## interstitial oxygen near the interface between amorphous HfO₂ and the underlying amorphous SiO₂, 1.8 Å into the amorphous HfO2 from interface 2, bonded to 4 Hf at charge +2, bonded to 2 Hf + 1 Si at charge -2
DFT (r2SCAN) results
remark: one site in one model; shallow levels aren't counted; includes a wider rearrangement of the stack; the defect moves or rebonds away from this site; its depth differs with its charge
equilibrium charge state for EF = E_VBM of a-HfO₂: 2 e
charge state of lowest formation energy at the conduction band minimum of amorphous HfO₂: -2 e

## interstitial hydrogen near the interface between amorphous HfO₂ and the underlying amorphous Al₂O₃, 2.3 Å from interface 2 in a-HfO₂, bonded to 1 O for q = +1 and to 2 Hf for q = -1
hybrid DFT (HSE06) results
remark: one site in one model; shallow levels aren't counted; its depth differs with its charge
equilibrium charge state for EF = E_VBM of a-HfO₂: 1 e
charge state of lowest formation energy at the conduction band minimum of amorphous HfO₂: -1 e